When a single Ni atom adsorbed at the B step edge (triangular microfacet) of Ru(0001) is calculated with DFT-PBEsol (remark: the same calculation in r2SCAN+rVV10 missed its lab check on barriers), the activation energy for adatom hopping on the upper terrace is 0.303 eV, the diffusion barrier for hopping along the lower step edge is 0.520 eV, the Ea for step descent by hopping (initial state at the upper step edge) is 0.565 eV, the Ehrlich–Schwoebel barrier for hopping (step-descent saddle energy minus terrace saddle energy) is 0.383 eV, the exchange barrier for interlayer transport down the step, measured from the upper-edge site is 1.006 eV and the ESB for descent by exchange (descent transition state relative to terrace transition state) is 0.825 eV.

We ran r²SCAN+rVV10 on a stepped Au(100) surface with a single Pt adatom at a close-packed step (remark: this method missed its lab check on barriers; the search for paths was incomplete; the adatom is metastable, as it's lower once it enters or rearranges the surface; a saddle lies slightly off the traced path) and found that its activation energy for adatom hopping on the upper terrace is 1.214 eV, its diffusion barrier for hopping along the lower step edge is 0.679 eV, its Ea for step descent by hopping (initial state at the upper step edge) is 1.531 eV, its Ehrlich–Schwoebel barrier for hopping (step-descent saddle energy minus terrace saddle energy) is 0.237 eV, its exchange barrier for interlayer transport down the step, measured from the upper-edge site is 0.297 eV and its ESB for descent by exchange (descent transition state relative to terrace transition state) is -0.997 eV.

We ran RPBE on one Hf adatom at the A step of Ag(111), the step with a square microfacet (remark: the same calculation in r2SCAN+rVV10 missed its lab check on barriers; the adatom is metastable, as it's lower once it enters or rearranges the surface) and found that its activation energy for adatom hopping on the upper terrace is 0.069 eV, its diffusion barrier for hopping along the lower step edge is 0.385 eV, its Ea for step descent by hopping (initial state at the upper step edge) is 0.793 eV, its Ehrlich–Schwoebel barrier for hopping (step-descent saddle energy minus terrace saddle energy) is 0.724 eV, its exchange barrier for interlayer transport down the step, measured from the upper-edge site is 0.142 eV and its ESB for descent by exchange (descent transition state relative to terrace transition state) is 0.074 eV.

When a single Nb adatom at a B step (with a triangular microfacet) of Cu(111) is calculated with r²SCAN+rVV10 (remark: this method missed its lab check on barriers; the adatom is metastable, as it's lower once it enters or rearranges the surface; functionals disagree on its spin), the activation energy for adatom hopping on the upper terrace is 0.015 eV, the diffusion barrier for hopping along the lower step edge is 0.194 eV, the Ea for step descent by hopping (initial state at the upper step edge) is 0.831 eV, the Ehrlich–Schwoebel barrier for hopping (step-descent saddle energy minus terrace saddle energy) is 0.827 eV, the exchange barrier for interlayer transport down the step, measured from the upper-edge site is 0.027 eV and the ESB for descent by exchange (descent transition state relative to terrace transition state) is 0.022 eV.